First-principles data

compound, symmetry, theory, remark, result
GdSiPN₄, I4̄, r2SCAN, the magnetic order is undecided, largest atomic moment 6.91 μB; magnetisation 0.95 T; lead of parallel spins over the best other order 0.0 meV per magnetic atom
ordered HfGa₀.₅Al₀.₅, P2₁/c, r2SCAN, -, root-mean-square Fermi velocity 3.61 10⁵ m/s; plasma frequency along a 2.94 eV; plasma frequency along b 2.94 eV; plasma frequency along c 2.28 eV